{"compound": "4H-SiC", "space_group": "P6₃mc", "system": "Mg_Si-C_Si, 4H polytype, charge -1, spin 1/2, on the quasi-cubic site of Si and the quasi-cubic site of Si, about C1 symmetry, nucleus: C with 1 C at 1.57 Å, 2 Si at 1.92 to 1.93 Å and 1 Mg at 2.26 Å, with the most spin", "method": "HSE06 hybrid DFT", "principal ¹³C hyperfine coupling constant of smallest magnitude [MHz]": 13.4, "intermediate-magnitude principal value of the ¹³C hyperfine tensor [MHz]": 14.9, "largest-magnitude principal value of the ¹³C hyperfine tensor [MHz]": 189, "core spin-polarisation contribution to the ¹³C Fermi contact term [MHz]": -67.9}
{"compound": "C", "space_group": "Fd-3m", "system": "S on C's site next to S on C's site, charge +1, spin 1/2, about C2h symmetry, nucleus: C with 4 C at 1.51 to 1.56 Å, 2.56 Å from the atom with the most spin, mean of 4 alike", "method": "HSE06 hybrid DFT", "principal ¹³C hyperfine coupling constant of smallest magnitude [MHz]": 8.21, "intermediate-magnitude principal value of the ¹³C hyperfine tensor [MHz]": 8.30, "largest-magnitude principal value of the ¹³C hyperfine tensor [MHz]": 13.2, "core spin-polarisation contribution to the ¹³C Fermi contact term [MHz]": -0.93}